Calculated properties

According to rev-vdW-DF2, SiH4 adsorbed on Ru(10-15) precovered with 8.9 O per nm² (1.35 nm² cell) (remark: the layer rearranges into a higher form than its reference, and a lower one may exist; it may split as it lands; the search may have missed a lower arrangement of the layer) has a shortest bond from adsorbate Si to surface Ru of 2.38 Å, a shortest bond from adsorbate H to surface Ru of 1.68 Å and a longest Si-H bond length within the adsorbate of 1.80 Å.